Calculations on the recoil ejection of AlF from the surface of rearranged form of amorphous Al2O3 with F, then modified (O replaced by 2 F: 0.9 per nm²) (kick along the outward normal to the group AlF as a whole with ligands that it shared with its neighbours, which has 3 Al-O, 1 Al-F and 1 F-Al bonds to the surface and whose Al lies 3.95 Å below the highest atom, 1.11 nm² cell at 0 K, one trajectory after a recoil of 27.5 eV) with r2SCAN molecular dynamics (remark: a learned potential made the glass) yield an AlF restoring force (t = 56.03 fs) of 1.50 eV/Å, an AlF restoring force (t = 69.13 fs) of 1.09 eV/Å, an AlF restoring force (t = 82.38 fs) of 0.89 eV/Å, an AlF restoring force (t = 97.37 fs) of 0.54 eV/Å and an AlF restoring force (t = 114.3 fs) of 0.29 eV/Å.